Simulation summary

Compound  Symmetry  Case  Theory  Remark  Result
beta-LiAl  Fd-3m  r2SCAN structure  HSE06  -  average carrier speed at the Fermi level 5.54 ×10⁵ m/s
OH-terminated amorphous Al₂O₃ (7.2 OH nm⁻²)  -  reaction O-H* + MoO2Cl2 → O-MoO2Cl* + HCl at a full inhibitor layer of benzotriazole (bound by benzotriazole + OH* → C6H4N3* + H2O; 3.6 per nm²), less one molecule per cell,, 1.11 nm² cell, gas at 10 Pa  transition-state theory on rev-vdW-DF2//r²SCAN+rVV10  not checked against measurements; one patch of a glass that a learned potential made; the slab has a lower form; with estimated vibrations  log10(net TOF / s⁻¹) at 250 °C, without competing reactions 0.3; log10(net TOF / s⁻¹) at 400 °C, without competing reactions -0.1; log10(net TOF / s⁻¹) at 550 °C, without competing reactions -0.3
the reaction BH* → B* + H* on Rh(111) precovered with 13.9 F per nm²  -  1.01 nm² cell  r²SCAN+rVV10//rev-vdW-DF2  the same calculation in rev-vdW-DF2 missed its lab check on clean surfaces' barriers; only an estimate, as no saddle converged; the slab's lower magnetic state isn't used  transition-state destabilization relative to the clean surface, both energies referenced to the gas (positive = less stable) 2.60 eV
amorphous gallium zinc oxide with an atomic Ga:Zn ratio of 2:1  -  Zn atom (bonded to 4 O at 1.90 to 1.99 Å), defect-free, quenched sample 1  r²SCAN  such values missed their lab check; a learned potential made the glass  electric quadrupole interaction constant C_Q(⁶⁷Zn) 18.8 MHz; η_Q 0.65
dried amorphous SiO2, with strained, exposed Si and 1.4 free OH per nm²  -  C atom (bonded to 2 H, C and Ru, and to Si of the surface) of intact adsorbed (2,4-dimethylpentadienyl)(ethylcyclopentadienyl)ruthenium, coverage 0.69 per nm²  r²SCAN+rVV10  one small patch, and a learned potential made the glass; the surface is metastable, as it has a lower form  smallest bond length d(C–H) 1.09 Å; length of the longest carbon–hydrogen bond 1.15 Å; d(C–C) 1.46 Å; bond length d(C-Ru) 2.32 Å; d(C–Si_surf) 1.96 Å; vertical distance above the highest heavy atom of the adsorbate-free surface 0.3 Å
P42/nmc tetragonal modification of HfO₂  -  clamped to the polar phase's (101) plane at +2% biaxial strain, in its own lowest orientation  r²SCAN+rVV10  not checked against measurements; the tetragonal cell is distorted, and is tetragonal only on average  smallest pseudocubic lattice constant 5.041 Å; pseudocubic lattice parameter b_pc, with a_pc ≤ b_pc ≤ c_pc 5.119 Å; largest of the three pseudocubic cell lengths 5.180 Å
bare Ru(0001) surface  -  inhibitor layer of phenol (bound by phenol → C6H5O* + ½ H2), 1.57 nm² cell, 0.6 molecules per nm²  r²SCAN+rVV10  -  fraction of the surface shadowed by the molecules' van der Waals spheres 0.24; maximum pinhole diameter 8.2 Å; average elevation of the molecules' outermost atoms above the surface 2.6 Å
a free-standing (100) film of 8 cation layers cut from tetragonal (P42/nmc) Hf0.5Zr0.5O2  -  indexed on a 3.6 × 3.6 × 5.2 Å cell, Hf and Zr in alternate planes, with 3 × (O replaced by 2 F) on each face per 37 Å² cell  PBEsol on r²SCAN+rVV10 geometries  not checked against measurements; it may have no barrier to the lower form; rough, as the bare film leaves this phase; only metastable  formation energy of the F-substituted slab from the clean slab and HF with loss of H₂O, per O replaced by 2 F (negative if favourable) -1.497 eV
V_N defect in the interface region of Si₃N₄ on Si(001)  -  3.7 Å into the amorphous Si3N4 from interface 1, total charge +2, reaction: H in the N vacancy → the vacancy + H on a nearby anion  r²SCAN  one path at one site in one model; more than one step, with one saddle converged; the products have a lower arrangement; only H's modes are counted; not checked against measurements  ZPE correction to the forward barrier (H) -0.082 eV; ZPE correction to the forward barrier (D) -0.058 eV; ΔE_ZPE,rev (H) -0.152 eV; ZPVE correction to the reverse reaction barrier with D -0.108 eV; ZPE correction to ΔE_rxn with ordinary hydrogen (protium) 0.071 eV; ZPE(final state) − ZPE(initial state), D isotope 0.050 eV
surface reaction Al(C₂H₅)₃* + TiF₄* → Al(C₂H₅)₃F* + TiF₃* on the Al-terminated γ-TiAl(110) surface  -  -  RPBE//rev-vdW-DF2  this method puts whole depositions too far uphill; may include the slab's own magnetism  reaction energy for separately adsorbed reactants and products 0.12 eV
gaseous ZrCp(NH2)⁻  -  doublet, anion of: amido(cyclopentadienyl)zirconium  ωB97M-V//ωB97X-D3(BJ)  a ground state's spin is unsure  E_el(quartet) − E_el(doublet) 0.19 eV
bare Mo(110) surface  -  2,2,6,6-tetramethyl-3,5-heptanedione (enol) adsorbed, 1.54 nm² cell  transition-state theory on r²SCAN+rVV10  -  activation energy of non-dissociative desorption at 250 °C (Arrhenius) 3.19 eV; log10 of the prefactor of molecular desorption in s⁻¹ at 250 °C 19.8; log10 k_des (k_des in s⁻¹) for desorption of the intact molecule at 150 °C -18.2; log10 k_des (k_des in s⁻¹) for desorption of the intact molecule at 250 °C -10.9; log10 k_des (k_des in s⁻¹) for desorption of the intact molecule at 350 °C -6.0; log10 k_des (k_des in s⁻¹) for desorption of the intact molecule at 450 °C -2.5